Simulation summary

LAK with a full core hole on r2SCAN geometries predicts that an O atom (neighbours Zn at 1.93 Å (which has 4 O), Zn at 2.01 Å (4 O), In at 2.17 Å (5 O), In at 2.43 Å (5 O)) in amorphous InGaZnO4 of low density (5.53 g/cm³) (defect-free, quenched sample 1, 1 eV broadening, energy scale calibrated to ZnO's measured peak) (remark: such values missed their lab check; a learned potential made the glass) has an onset of the O K-edge absorption (where the cross-section reaches 0.25 Mb) of 531.48 eV, a centroid of the O K-edge absorption (over 528 to 548 eV) of 538.07 eV, a peak energy of the O K-edge absorption (1st of 2 peaks) of 534.2 eV and a peak energy of the O K-edge absorption (2nd of 2 peaks) of 540.0 eV.